Task: estimate the rev-vdW-DF2 result for Ti(CH3C(CH2)CH3)Cl3 adsorbed on Al-terminated γ-TiAl(110) (remark: some starts fell apart, so it may be short-lived).
Answer: d_min(Ti–Al), adsorbate Ti to surface Al 2.72 Å, shortest Ti_ads–Ti_surf distance 2.74 Å, d_min(C–Al), adsorbate C to surface Al 2.11 Å, d_min(Cl–Al), adsorbate Cl to surface Al 2.33 Å, d(Ti–C) in the adsorbate 2.44 Å and longest C–C bond in the adsorbed species 1.55 Å

Q: What does ωB97M-V//r²SCAN+rVV10 give for trisilylamine adsorbed on Si(111), with one CH3 on each top Si atom (coverage 0.87 per nm², intact) (remark: not checked against measurements)?
A: The electronic adsorption energy ΔE_ads, exothermic negative is -0.46 eV.